Calculated properties

Crystal	Symmetry	System	Theory	Remark	Result
atomic I on TaSi$_{2}$(10$\bar{1}$2), Si termination, precovered by 7.9 Si per nm²	-	in-plane cell area 1.53 nm²	r²SCAN+rVV10//rev-vdW-DF2	the same calculation in rev-vdW-DF2 missed its lab check on clean surfaces; the surface itself rearranges	adsorption energy E$_{ads}$ (negative = bound) -2.54 eV; shift in adsorption energy vs. the clean surface (positive if weaker) 0.27 eV
the gas-phase protolysis SiH(N(CH3)2)3 + HBr → SiBr(N(CH3)2)3 + H2	-	-	PW6B95-D3(BJ)//ωB97X-D3(BJ)	-	ΔH$_{rxn}$ at 298 K -105.3 kJ/mol
reaction Hf(CH3)Cp2* → HfCp2* + CH3* on Si-terminated HfSi(210) (axes b < c < a)	-	-	RPBE//rev-vdW-DF2	this method puts whole depositions too far uphill	Δ$_{r}$E for separately adsorbed species 0.67 eV
rutile GeO$_{2}$	P4$_{2}$/mnm, #136	Cu substitutional on Ge, charge -2, spin 1/2, about C2h symmetry, nucleus: O with 2 Ge at 1.80 to 1.81 Å and 1 Cu at 2.00 Å, 2.0 Å from the atom with the most spin, mean of 2 alike	DD-PBE0 on HSE06 geometries	the sign means little, as η is near 1	C$_{Q}$(¹⁷O) -7.19 MHz
a single Ta adatom on Al(110)	-	-	DFT-PBEsol	the same calculation in r2SCAN+rVV10 missed its lab check on metal adatoms; the adatom is metastable, as it's lower once it enters or rearranges the surface	adsorption energy relative to the free atom (negative = bound) -6.895 eV
amorphous In-Ga-Zn oxide (In:Ga:Zn = 4:2:3)	-	nearest metal to an H on metal at interstitial H (charge -1)	HSE06 ΔSCF on r²SCAN geometries	not checked against measurements; a learned potential made the glass; without the cell's charged background, about 0.2 eV higher per unit of positive charge; some sites include a lasting rearrangement of the glass; most sites probably have a lower form	lowest Zn 2p binding energy shift among 8 Zn sites with respect to the Zn average in the defect-free film -0.41 eV; highest Zn 2p core-level shift among 8 Zn sites, relative to the mean Zn 2p binding energy of the defect-free film 0.18 eV; Zn 2p core-level binding energy shift relative to the Zn average in the defect-free film, averaged over the 5 sites bonded to 3 O and 1 H 0.07 eV
Hf(NMe2)4 adsorbed on Pt(111), with a quarter layer of O in fcc hollows (2×2)	-	coverage 0.94 per nm², reacted: split into HfC8H23N4 (on O and Pt) and H (on Pt), 2 C-H bonds opened and 1 N-H bond formed	r²SCAN+rVV10	not checked against measurements; other products may be lower	E$_{ads}$ for reactive adsorption from the gas phase (negative if exothermic) -3.95 eV
gaseous AlCl(SH)	-	name: chloro(sulfanyl)aluminium	binary-encounter-Bethe (BEB) theory on Hartree-Fock orbitals with an ωB97M-V threshold	this method missed its lab check	maximum total EI cross section 10.3 Å²
reconstructed (101) surface of α-cristobalite SiO$_{2}$ with NH$_{2}$, with 0.6 HF per nm² adsorbed	-	removal of one surface atom as H2O(g), surface area of 1.63 nm² per cell	RPBE//r²SCAN+rVV10	not checked against measurements; an upper bound; the surface is metastable, as it has a lower form	energy of removal at the most favourable site found, using surface ligands where any are needed 3.60 eV
CH(ads) → C(ads) + H(ads) on RuAl(110) with Al/Ru termination	-	-	r²SCAN+rVV10//rev-vdW-DF2	the same calculation in rev-vdW-DF2 missed its lab check; the slab's lower magnetic state isn't used	forward activation barrier from the adsorbed reactant 0.96 eV
GaAs	-	Be substitutional on Ga neighboring an As monovacancy, total magnetic moment 1 μB for q = -1 and 0 μB for q = -2	DD-r²SCAN + one-dimensional multiphonon theory with HSE06 coupling	one charge is never the lowest (negative U); the pair isn't bound at some charges; one vibration describes it poorly; such values missed their lab check badly, and real capture can be far faster	electron trapping cross-section at 300 K, direct multiphonon mechanism, trap charge -1 before capture 1.1e-16 cm²
non-crystalline SiOCN with 11 atom % H (represented by Si$_{40}$O$_{40}$N$_{18}$C$_{10}$H$_{14}$)	-	reaction Si-N + CH3OH → Si-OCH3 + H-N of one molecule with one Si-N bond, for a single 1.74 Å bond selected for its low transition-state energy, attacked Si coordinated by 1 O and 3 N, leaving N by 3 Si at 110° and 115° to that bond	PBE0-D3(BJ) on r²SCAN+rVV10 geometries	the glass is a bond-switching model	theoretical electronic gap of the cell at k = 0 before the gas molecule enters 6.04 eV; theoretical zone-centre energy gap of the cell before the neighbouring molecule reacts 6.05 eV
product complex of the gas-phase abstraction MoH2(EtCp)2 + OH → MoH2(cyclo[C(CHCH3)CHCHCHCH])(EtCp) + H2O	-	spin-1/2 state	ωB97X-D3(BJ)	-	entropy difference ΔS vs. free reactants (298 K, 1 bar) -109.1 J/(mol K); Hirshfeld charge of the first reactant fragment 0.18 e; total spin population on the atoms of the first reactant 1.00
Ru(CH$_{2}$CHCH$_{2}$)$_{2}$ + N$_{2}$H$_{4}$ → Ru(CH$_{2}$CHCH$_{2}$)$_{2}$(NH$_{2}$)$_{2}$ (gas phase, oxidative addition)	-	-	ωB97M-V//ωB97X-D3(BJ)	this method missed its lab check on transition metals' reaction enthalpies	ΔH$_{rxn}$ at 298 K -160.7 kJ/mol; reaction Gibbs energy Δ$_{r}$G at 100 °C and 1 bar -90.6 kJ/mol; reaction Gibbs energy Δ$_{r}$G at 200 °C and 1 bar -72.4 kJ/mol; reaction Gibbs energy Δ$_{r}$G at 300 °C and 1 bar -54.6 kJ/mol; reaction Gibbs energy Δ$_{r}$G at 400 °C and 1 bar -37.2 kJ/mol
wurtzite Zn0.67Mg0.33O with Sr on 4.17% of the cation sites	-	stress-free, one quasi-random Zn30Mg16Sr2O48 cell, uniform polarization reversal through the layered hexagonal structure	r²SCAN+rVV10	-	transition-state cell volume normalized per cation site 23.05 Å^3; c/a (TS) 1.308; theoretical VBM–CBM gap (at the transition state) 2.0 eV
amorphous In-Ga-Zn oxide (In:Ga:Zn = 1:1:2)	-	Ga atom (bonded to 5 O at 1.87 to 2.06 Å), defect-free, quenched sample 8	HSE06 on r²SCAN geometries	such values missed their lab check; a learned potential made the glass	C_Q(⁷¹Ga) -5.1 MHz